Simulation summary

Calculations on C18H10Cl2P2O4 in P21/c with rVV10 yield a formation enthalpy of -0.22 eV atom⁻¹.

With PET-MAD-S 1.6 (machine-learned potential), we obtain for B₁₀N₈AsP in #21 a formation enthalpy of -0.81 eV atom⁻¹.

Calculations on Pb3SnSe2Te2 in P4mm with DFT-r2SCAN yield a hole effective mass (harmonic mean over directions) of 0.123 m_0.

Calculations on In5PAs4 in R-3m with DFT-HSE06 yield a theoretical electronic band gap of 0.00 eV.

Calculations on CsRbAgBi in #40 with PET-MAD-S 1.6 (machine-learned potential) (remark: without LO-TO splitting) yield a highest phonon wavenumber at q = 0 (without LO–TO splitting) of 163 1/cm.

With SCAN, we obtain for ZrMnGe in #139 (uniaxial [001] strain of +2.25%) a DOS within ~0.2 eV of E_F of 0.720 states/eV per atom, a degree of spin polarisation around E_F of -30.89 % and a maximum local spin moment of 2.728 μB.

Calculations on La2Mn3ZnGe4 in P-4m2 with PBEsol+DMFT yield a largest long-lived d-shell local moment in the paramagnetic state of 3.085 μB and a maximum equal-time d-shell moment of 3.319 μB.

Calculations on TaCo₄Al₅ in #123 with vdW-DF2 yield an average volume per atom of 13.1 Å^3/atom.